Dissolved Ca in hexagonal Nb1 Si2 [No. 180] (rich limits set by the pure elements or spontaneous vacancies, ignoring other compounds) was studied in RPBE on r2SCAN geometries (remark: the same calculation in r2SCAN missed its lab check), where its equilibrium activation energy Q for diffusion via Si vacancies in the Nb-rich limit, measured from its lowest-energy site equals 1.94 eV and its Q (V_Si mechanism, equilibrium, Si-rich, from the most stable site) equals 4.55 eV.